- Hf₂TiCrN₄ in Pmm2, +1.6% biaxial strain in the (100) plane, other dimensions held: DFT-PBEsol D(E) averaged from about 0.2 eV below to about 0.2 eV above EF 0.396 states/eV per atom, spin polarization near the Fermi level 0.10 %, largest atomic spin magnetic moment 2.206 Bohr magnetons, strain energy 9.515 meV per atom, mean in-plane stress σ∥ (positive = tensile) 9.647 GPa
- CaAlBr₆ in Fm3̄m: DFT-PBEsol mean atomic volume 37.2 Å3/atom
- MnFe₂Ni in P4/mmm, -0.8% biaxial strain in the (001) plane: MACE-MPA-0 (machine-learned potential) mean atomic volume 11.1 Å3/atom
- C₅N₄ in R3c, +3% biaxial strain in the (11-20) plane: r2SCAN+D3(BJ) (remark: doubtful: two programs disagree under rev-vdW-DF2) hole conductivity effective mass (directional harmonic mean) 2.939 m0
- TiSi2-type RuAl₂, +2.4% uniaxial strain along [010]: hybrid DFT (HSE06) mean atomic volume 13.8 Å3/atom
- Hf₃S in P6₃22: DFT-PBEsol elastic tensor component C33 175.4 GPa, elastic tensor component C44 52.45 GPa, Poisson's ratio (Hill) 0.346, longitudinal acoustic velocity (polycrystalline average) 4.089 km s⁻¹, polycrystalline shear wave velocity 1.982 km s⁻¹, elastic-constant Debye temperature TD 243.7 K
- C₃₄H₅₄Se₂ in P1̄: vdW-DF3-opt1 calculated smallest direct gap 2.599 eV
- ScAg₂Zn in Fm3̄m: DFT (LDA) mean atomic volume 16.3 Å3/atom
- UAg₂Si₂ in P4/nmm: DFT (r2SCAN) D(E) averaged from about 0.2 eV below to about 0.2 eV above EF 0.536 states/eV per atom, spin polarization near the Fermi level 34.79 %, largest atomic spin magnetic moment 2.601 Bohr magnetons
- Cs₂MgH₄ in I4/mmm: AM05 formation energy from the elements -0.34 eV atom⁻¹
- BaMoSe₃ in Pm3̄m: HSE12 calculated energy gap 0.00 eV
- VAu₅Ag₂ in I4/mmm: r2SCAN+rVV10 (remark: without LO-TO splitting) highest phonon wavenumber at q = 0 (without LO–TO splitting) 193 cm-1
- Mg3Al2Se6 in R3: DFT-PBEsol calculated smallest direct gap 2.129 eV
- Tl2MgBr2Cl2 in I4/mmm: DFT (LDA) mean atomic volume 26.7 Å3/atom
- ZrNb2Pt in Ama2, at 6 GPa: DFT (r2SCAN) calculated energy gap 0.00 eV
- NbAu7 in Fm-3m: DFT-PBEsol (remark: without LO-TO splitting) highest phonon wavenumber at q = 0 (without LO–TO splitting) 160 cm-1
- NaMoIn2F6 in P4/mmm, P4/mmm order with 33% unlike pairs: DFT (r2SCAN) magnetic moment per atom 0.30 μB per atom
- SrTa2O6 in C2/m, +1.5% biaxial strain in the (100) plane, other dimensions held: BEEF-vdW calculated smallest direct gap 4.133 eV; vs observed: unstrained SrTa2O6 (orthorhombic, Pnma): band gap 4.4 eV
- Zn₃Be₂S₄Se in I4̄m2: hybrid DFT (HSE06) calculated smallest direct gap 3.925 eV
- VPt₄S₃Se₇ in P3m1: r2SCAN+D3(BJ) ρ 8.104 g cm⁻³, nearest-neighbor distance averaged over all atoms 2.468 Å, lattice parameter along the a axis 3.632 Å, unit-cell edge length c 26.55 Å, average distance from the V site to its 6 nearest neighbors 2.534 Å
- ScZn₃AlO₆ in R3m, -2.25% biaxial strain in the (11-20) plane: SevenNet-0 (machine-learned potential) mean atomic volume 11.4 Å3/atom
- Rb₂LiHoF₆ in Fm3̄m: CAM-B3LYP calculated energy gap 11.25 eV
- InGeS₃ in C2/m: GW (G0W0@HSE06) calculated energy gap 2.04 eV
- Mg₂GdLi in I4/mmm, on the lattice of Mg2GdAg: hybrid DFT (HSE06) D(E) averaged from about 0.4 eV below to about 0.4 eV above EF 0.523 states/eV per atom, largest atomic spin magnetic moment 7.548 Bohr magnetons